Calculated properties

dissociative electron capture by Mo(CO)(PF3) in the gas phase giving Mo(CO) + PF3⁻ | r2SCAN-D4//ωB97X-D3(BJ) (remark: not checked against measurements; a ground state's spin is unsure) | 0 K thermochemical limit for the reaction: 1.80 eV